{"formula": "monoclinic HfO2", "sg": "P21/c", "case": "Zr on Hf's site next to interstitial Cu, charge 0, spin 1/2, about C1 symmetry, nucleus: Zr with 7 O at 2.10 to 2.32 Å and 1 Cu at 2.55 Å, part of the defect and with the most spin", "xc": "HSE06", "remark": "this charge is never the stable one", "atomic spin population (Voronoi partitioning) [electrons]": 0.257, "s-projected spin magnetization within the atom's PAW sphere [electrons]": 0.023, "net p-electron spin within the atom's projector augmented-wave sphere [electrons]": 0.004, "integrated d spin density inside the atomic PAW sphere [electrons]": 0.191, "f-orbital spin population in the atom's PAW sphere [electrons]": 0.001}
{"formula": "4H-carborundum", "case": "(F(i)–Mg(Si)) defect complex, 4H polytype, charge 0, spin 1/2, on the quasi-cubic site of Si, about Cs symmetry, nucleus: Si with 4 C at 1.86 to 1.93 Å and 1 Mg at 2.64 Å, 1.86 Å from the atom with the most spin", "xc": "r2SCAN on HSE06 geometries", "atomic spin population (Voronoi partitioning) [electrons]": 0.008}